Calculated properties

Ag adatom on bare GaAs(110) | r2SCAN+rVV10 (remark: this method missed its lab check on barriers) | adatom migration barrier for hopping in the second most favourable direction 0.879 eV
a single H adatom on bare cubic TaN(100), distorted | r2SCAN+rVV10 (remark: this method missed its lab check on barriers; the program warned about an electronic state; the slab's magnetism may be an artefact; a soft, vacancy-free slab, unlike the real crystal) | adatom migration barrier for hopping in the second most favourable direction 0.773 eV